First-principles data

## gas-phase reaction Mo(NEtMe)6 + NH3 → Mo(NH2)(NEtMe)5 + HNEtMe
PBE0-D3(BJ) results
remark: not checked against measurements; the barrier from the reactants' complex may be much higher
activation enthalpy at 298 K (one step, from separated reactants): 255.5 kJ/mol
activation entropy at 298 K and 1 bar (one step, from separated reactants): -193 J/(mol K)

## a-InGaO (In:Ga = 1:1), In atom (neighbours O at 2.05, 2.11, 2.24 and 2.26 Å; nearest metal Ga at 2.93 Å; 1.87 Å from the defect) with the most spin in its sphere at an O vacancy (charge +1; the missing O was bonded to 3 In and 1 Ga; nearest metals In at 1.9 Å, In at 2.1 Å, Ga at 2.4 Å, In at 2.6 Å and In at 3.8 Å)
LAK on r²SCAN geometries results
remark: a learned potential made the glass; this form is never the stable one in HSE06
net s spin on the atom (in its PAW sphere): 0.110 electrons
net p spin on the atom (in its PAW sphere): 0.098 electrons
net d spin on the atom (in its PAW sphere): 0.000 electrons

## Ta-substituted anatase TiO2 with 4 of the Ti atoms replaced and 1 removed in every 16 formula units, most favorable arrangement found, C2 symmetry, no external stress, a ≤ b in the ideal anatase frame
LDA results
remark: not checked against measurements; functionals disagree on whether it's polar; includes local shifts around the defects
mean polar displacement of Ti along a: 0.006 Å
mean polar displacement of Ti along b: 0.006 Å
mean polar displacement of Ti along c: 0.000 Å

## a-InGaZnO (In:Ga:Zn = 1:1:4), O atom (bonded to 3 In and 1 Ga; 2.83 Å from the defect) at an O vacancy (charge +2; the missing O was bonded to 1 In and 3 Zn; nearest metals Zn at 2.4 Å, Zn at 2.4 Å, Zn at 2.4 Å, In at 2.6 Å and Zn at 3.1 Å)
HSE06 on r²SCAN geometries results
remark: such values missed their lab check; a learned potential made the glass; includes a lasting rearrangement of the glass
quadrupole coupling C_Q of ¹⁷O: 2.55 MHz

## Si0.5Ge0.5(100), with OH on each dimer's Si and H on its Ge, on alternate sides of the row, etch step (*Ge)(*GeH)(*Si)Si(OH) + HF(g) + HF(g) → (*Ge)(*GeH)SiF(OH) + *SiH + HF(g) (HF breaking the Si-Si back bond, with a second HF as the proton's relay), at the Si that starts bonded to O at 1.66, Si at 2.36, Ge at 2.40 and Ge at 2.47 Å, whose 2.36 Å bond breaks, 1.22 nm² cell
r²SCAN+rVV10 results
remark: not checked against measurements; one random arrangement of the alloy
co-adsorption energy of both molecules before reaction (negative if bound): -1.46 eV
reaction energy (from the separated reactants to the separated products): -0.94 eV
reaction energy (from the separated reactants to the separated products, at the best site found): -1.10 eV
reaction energy (from the separated reactants to the adsorbed products, before desorption): -1.45 eV

## C15 Pt2Na (space group Fd-3m), r²SCAN geometry
HSE06 + Boltzmann transport with a constant relaxation time results
remark: the same calculation in r2SCAN missed its lab check on Hall coefficients for a constant mean free path
ordinary weak-field Hall coefficient at 295 K (negative if electron-like): 1.86 ×10⁻¹⁰ m³/C

## bixbyite indium oxide (space group Ia-3), Ni_In center, charge 0, spin 1/2, on the In site with 6 O at a mean 2.18 Å, about Ci symmetry, nucleus: O with 1 Ni at 1.96 Å and 3 In at 2.19 to 2.25 Å, 1.96 Å from the atom with the most spin, mean of 2 alike
DD-PBE0 on HSE06 geometries results
isotropic ¹⁷O hyperfine coupling a: -9.20 MHz
axial ¹⁷O hyperfine coupling b (A∥ = a + 2b): 4.38 MHz
quadrupole coupling eQVzz/h of ¹⁷O: -4.61 MHz
net spin on the atom (in its Voronoi cell): -0.036 electrons

## CH3COOH adsorbed on clean GaAs(110), non-dissociative adsorption, θ = 0.74 nm⁻²
r²SCAN+rVV10 results
deformation energy of the surface: 0.14 eV
deformation energy of the adsorbate: 0.12 eV
interaction energy of the deformed adsorbate and surface: -1.36 eV
nonlocal dispersion term of the adsorption energy: -0.24 eV

## amorphous Ga2O3, O atom (bonded to 3 Ga at 1.83 to 1.95 Å), defect-free, quenched sample 4
LAK on r²SCAN geometries results
remark: such values missed their lab check; a learned potential made the glass
quadrupole coupling C_Q of ¹⁷O: 6.55 MHz

## Nb4KO5F (space group P4/mmm), r²SCAN geometry
HSE06 + Boltzmann transport with a constant relaxation time results
remark: the same calculation in r2SCAN missed its lab check on Hall coefficients for a constant mean free path; a component's sign depends on the scattering that is assumed; so anisotropic that a polycrystal's value can lie far from the mean
ordinary weak-field Hall coefficient at 295 K (negative if electron-like) (field along a): -9.89 ×10⁻¹⁰ m³/C
ordinary weak-field Hall coefficient at 295 K (negative if electron-like) (field along c): 5.36 ×10⁻¹⁰ m³/C
ordinary weak-field Hall coefficient at 295 K (negative if electron-like) (averaged over directions): -4.81 ×10⁻¹⁰ m³/C

## β-Si3N4(0001) with 6.0 NH2 and 6.0 NH per nm², reaction N-SiH2(NHtBu)* + NH3 → N-SiH2(NH2)* + tBuNH2 (co-reactant's ligand exchange; following N-H* + SiH2(NHtBu)2 → N-SiH2(NHtBu)* + tBuNH2; the grafted Si is bonded to one NH of the surface), 1.50 nm² cell
transition-state theory on ωB97M-V//r²SCAN+rVV10 with a CCSD(T) cluster correction results
remark: r2SCAN+rVV10 missed its lab check on barriers
log10 of the rate constant of crossing the barrier in s⁻¹ (from the adsorbed state, 300 °C): -1.9
log10 of the rate constant of crossing the barrier in s⁻¹ (from the adsorbed state, 400 °C): 0.1

## reaction Ru(CH3)Cp(CO)2(g) + (CH3)3CNH2(g) → Ru(s) + 9/2 C2H4(g) + HCN(g) + 2 CO(g)
ωB97M-V with measured sublimation enthalpies results
remark: this method missed its lab check
reaction enthalpy at 298 K: 4.59 eV